1. AgCu₂Mg in I-4m2, (100) face, t_film = 5.8 Å: DFT (LDA) DOS within ~0.2 eV of EF 0.348 states/eV per atom
2. SSb₄Sc₅ in I4/mmm, (100) face, t_film = 8.1 Å: hybrid DFT (HSE06) computed bandgap energy 0.00 eV
3. O₂Zr in P4₂/nmc, Sn_Zr center, 1 of 16 replaced: DFT-PBEsol energy of substitution 5.70 eV
4. C₂NTi₃ in Immm, (010) face, t_film = 8.5 Å: DFT-PBEsol work function 3.83 eV
5. Al₄GePt in P4/mmm, (101) face, t_film = 6.9 Å: PET-MAD-S 1.6 (machine-learned potential) γ_surf 1.04 J m⁻²
6. Al₂₆ScTi₉ in I4/mmm: r2SCAN+rVV10 DOS within ~0.4 eV of EF 0.472 states/eV per atom
7. AlN₃Sc₂ in P2₁/m, (100) face, t_film = 16.0 Å: DFT (r2SCAN) mean distance to the closest neighbouring atom 2.062 Å, film thickness t from the outermost nuclear positions 14.59 Å, separation of the closest pair of atoms 1.882 Å
8. La8AuZn2 in P-1: DFT (r2SCAN) unit-cell edge length a 5.348 Å, cell parameter along the b axis 6.955 Å, c-axis lattice parameter 9.797 Å